We ran r2SCAN meta-GGA on PuRh2 (Fd-3m) and found that its reflectance (450 nm) is 56 %, its reflectance (550 nm) is 62 %, its reflectance (633 nm) is 65 % and its reflectance (650 nm) is 66 %.
We ran r2SCAN meta-GGA on CeCuSn (P63/mmc) and found that its reflectance (450 nm) is 35 %, its reflectance (550 nm) is 45 %, its reflectance (633 nm) is 48 % and its reflectance (650 nm) is 50 %.
When orthorhombic Co-Pt compound CoPt5 (Cmmm) is calculated with r2SCAN meta-GGA, the reflectance (450 nm) is 69 %, the reflectance (550 nm) is 70 %, the reflectance (633 nm) is 72 % and the reflectance (650 nm) is 72 %.
When orthorhombic Co-Pt compound CoPt2 (Cmcm) is calculated with r2SCAN meta-GGA, the reflectance (450 nm) is 63 %, the reflectance (550 nm) is 68 %, the reflectance (633 nm) is 70 % and the reflectance (650 nm) is 71 %.